Calculations on the etch step (*O)3SiF + HF(g) → (*O)2SiF2 + *OH (HF breaking the Si-O back bond) on low quartz SiO2(10-10) with 7.6 vicinal silanols per square nanometre (simulation box with 1.31 nm² in-plane area) with r²SCAN+rVV10 (remark: charges from the smooth valence density) yield a total Bader charge of the atoms that came from the gas (at the transition state) of -0.11 e and a total Bader charge of the atoms that came from the gas (with the products adsorbed) of -0.17 e. Calculations on the reaction Sn(NMe2)4 → Sn(NMe2)3* + NMe2* (dissociative adsorption) on bare (-111) surface of monoclinic ZrO2 (simulation box cross-sectional area: 1.33 nm2) with r²SCAN+rVV10 (remark: charges from the smooth valence density) yield a total Bader charge of the atoms that came from the gas (at the transition state) of 0.04 e and a total Bader charge of the atoms that came from the gas (with the products adsorbed) of 0.05 e.